First-principles data

[RPBE on rescaled r²SCAN geometries] Cu (space group #225), In-Pt pair (In on Cu's site and Pt on Cu's site), 108-site supercell, 2.66 Å apart, on lattice sites 2.53 Å apart, sharing 4 host neighbours (remark: the same calculation in r2SCAN missed its lab check on indium's pairs in Cu and Ag): binding energy (positive for attraction) = 0.057 eV
[RPBE on r²SCAN+rVV10 geometries] free-standing defect-free graphene with one Pd adatom, at 6% biaxial tensile strain (remark: the same calculation in r2SCAN+rVV10 missed its lab check): depth of the deepest binding site below the free-atom energy (positive if bound) = 1.03 eV, transition-state energy relative to the isolated atom, for passage through the sheet = 5.18 eV
[RPBE on r²SCAN+rVV10 geometries] one Rh atom on free-standing graphene with a single C vacancy (remark: the same calculation in r2SCAN+rVV10 missed its lab check): depth of the deepest binding site below the free-atom energy (positive if bound) = 7.42 eV, transition-state energy relative to the isolated atom, for passage through the sheet = -3.56 eV, energy of the lowest-energy site referenced to the adatom on the pristine sheet = -6.52 eV, energy of the penetration transition state referenced to the adatom on the pristine sheet = -2.66 eV
[r²SCAN+rVV10 on rev-vdW-DF2 geometries] single Mn atom on freestanding monolayer 1H-TaS2 with an O_S substitutional defect in the upper face (remark: this method missed its lab check; noisy, as this method makes the sheet falsely magnetic): depth of the deepest binding site below the free-atom energy (positive if bound) = 3.59 eV, transition-state energy relative to the isolated atom, for passage through the sheet = -0.12 eV, energy of the lowest-energy site referenced to the adatom on the pristine sheet = -0.24 eV, energy of the penetration transition state referenced to the adatom on the pristine sheet = 3.23 eV
[HSE06+rVV10 on r²SCAN+rVV10 geometries] Mo/1H-MoTe2 free-standing monolayer with one Te2 double vacancy, both Te atoms of a column removed (one Mo atom) (remark: the same calculation in r2SCAN+rVV10 missed its lab check): depth of the deepest binding site below the free-atom energy (positive if bound) = 4.53 eV, energy of the lowest-energy site referenced to the adatom on the pristine sheet = -3.36 eV
[RPBE on r²SCAN+rVV10 geometries] single Ca atom adsorbed on unsupported monolayer h-BN with an O-substituted B vacancy (3 rim sites occupied by O) (remark: the same calculation in r2SCAN+rVV10 missed its lab check): depth of the deepest binding site below the free-atom energy (positive if bound) = 0.02 eV, transition-state energy relative to the isolated atom, for passage through the sheet = 2.43 eV, energy of the lowest-energy site referenced to the adatom on the pristine sheet = -0.12 eV, energy of the penetration transition state referenced to the adatom on the pristine sheet = 2.33 eV
[RPBE on r²SCAN+rVV10 geometries] one Li atom on substrate-free monolayer 1H-MoSe2 with a Mo-centred vacancy complex that includes all six Se neighbours, three from each face (remark: the same calculation in r2SCAN+rVV10 missed its lab check; the empty opening is metastable): depth of the deepest binding site below the free-atom energy (positive if bound) = 3.01 eV, energy of the lowest-energy site referenced to the adatom on the pristine sheet = -1.93 eV
[rev-vdW-DF2 on r²SCAN+rVV10 geometries] one Cu atom on substrate-free monolayer 1H-WS2 with one vacant W site (remark: the same calculation in r2SCAN+rVV10 missed its lab check): depth of the deepest binding site below the free-atom energy (positive if bound) = 4.52 eV, transition-state energy relative to the isolated atom, for passage through the sheet = -4.45 eV, energy of the lowest-energy site referenced to the adatom on the pristine sheet = -3.41 eV, energy of the penetration transition state referenced to the adatom on the pristine sheet = -3.34 eV
[RPBE on rescaled r²SCAN geometries] CuAl2 (space group #140), C-N pair (interstitial C and interstitial N), θ phase structure, 96-site supercell, 3.47 Å apart, sharing 1 host neighbour, C beside 5 Al, N beside 4 Al (remark: not checked against measurements): binding energy (positive for attraction) = 0.213 eV
[r2SCAN] NiAl (space group #221), N-O pair (N off-centre on a vacant Ni site and O off-centre on a vacant Ni site), CsCl type structure, 108-site supercell, 4.30 Å apart, on lattice sites 4.96 Å apart, sharing no host neighbours, N beside 4 Al and 1 Ni, O beside 3 Al and 1 Ni (remark: not checked against measurements; may include binding to the vacancies beside the guests; the interaction reaches far, so further shells and periodic images may matter): binding energy (positive for attraction) = 0.122 eV
[r²SCAN+rVV10] one iron atom on a suspended hexagonal BN single layer with one boron monovacancy (remark: this method missed its lab check): depth of the deepest binding site below the free-atom energy (positive if bound) = 8.77 eV, transition-state energy relative to the isolated atom, for passage through the sheet = -7.76 eV, relative energy of the deepest site (zero: Fe atom in its bulk) = -3.89 eV, E_f of the penetration transition state (μ_Fe = bulk Fe) = -2.87 eV, energy of the lowest-energy site referenced to the adatom on the pristine sheet = -8.38 eV, energy of the penetration transition state referenced to the adatom on the pristine sheet = -7.36 eV
[RPBE on rescaled r²SCAN geometries] Al (space group #225), Si-H pair (Si on Al's site and interstitial H), 108-site supercell, 4.36 Å apart, sharing 1 host neighbour, H beside 4 Al (remark: not checked against measurements; takes r2SCAN's k-mesh correction, which is too large for this functional): binding energy (positive for attraction) = 0.003 eV
[rev-vdW-DF2 on r²SCAN+rVV10 geometries] single Pb atom on free-standing graphene with a six-atom vacancy (one ring removed) whose 6 edge atoms are each terminated by one H (remark: the same calculation in r2SCAN+rVV10 missed its lab check): depth of the deepest binding site below the free-atom energy (positive if bound) = 1.20 eV, transition-state energy relative to the isolated atom, for passage through the sheet = 0.68 eV, energy of the lowest-energy site referenced to the adatom on the pristine sheet = -0.73 eV, energy of the penetration transition state referenced to the adatom on the pristine sheet = 1.15 eV
[rev-vdW-DF2 on r²SCAN+rVV10 geometries] one H atom on free-standing monolayer h-BN with a divacancy (remark: barely checked against measurements): E(host) + E(free atom) − E(host + atom) at the lowest-energy site = 4.55 eV, energy relative to ½ H2 (at its deepest site) = -2.13 eV, energy relative to an adatom on the pristine sheet (at its deepest site) = -4.48 eV
[RPBE on r²SCAN+rVV10 geometries] one W adatom on freestanding perfect 1H-MoS2 monolayer with the in-plane lattice expanded by 4% biaxially (remark: the same calculation in r2SCAN+rVV10 missed its lab check): depth of the deepest binding site below the free-atom energy (positive if bound) = 4.14 eV, transition-state energy relative to the isolated atom, for passage through the sheet = -2.50 eV
[HSE06+rVV10 on r²SCAN+rVV10 geometries] W/1H-MoTe2 monolayer with one upper-face Te monovacancy (one W atom, no substrate) (remark: the same calculation in r2SCAN+rVV10 missed its lab check): depth of the deepest binding site below the free-atom energy (positive if bound) = 6.44 eV, transition-state energy relative to the isolated atom, for passage through the sheet = -2.11 eV, energy of the lowest-energy site referenced to the adatom on the pristine sheet = -4.75 eV, energy of the penetration transition state referenced to the adatom on the pristine sheet = -0.42 eV